Compound	Space group	Functional	Mean atomic volume [Å³ per atom]
AgBaO2	P4/mmm	HSE06	16.7
Ni2Nb	Fd-3m	PET-OMat-S (machine-learned potential)	13.0